Simulation summary

According to r²SCAN, rhombohedral elemental antimony (space group R-3m, no. 166) (under 1.5 GPa pressure) has a directionally averaged bare plasma frequency of 2.768 eV, a ħω_p,ab of 3.148 eV, a bare c-axis plasma frequency ωp,c of 1.777 eV, a (ρλ)_avg over directions of 68.64 10⁻¹⁶ Ω m², an in-plane ρ0 × λ (⊥ c) of 54.19 10⁻¹⁶ Ω m² and a c-axis resistivity–mean free path product of 147.0 10⁻¹⁶ Ω m².